Computed values

| Compound | Space group | System | Theory | Remark | Result | observed |
|---|---|---|---|---|---|---|
| SnSiO4 | Cmmm | - | rigid-ion Morse (force field) | without LO-TO splitting | highest Γ-point phonon frequency 939 cm^-1 | - |
| AlAs | - | +1.5% biaxial strain in the (001) plane, other dimensions held | PBE+D3(BJ) | - | calculated energy gap 1.4 eV | unstrained AlAs (F-43m): band gap 2.17 eV (indirect, approximate) |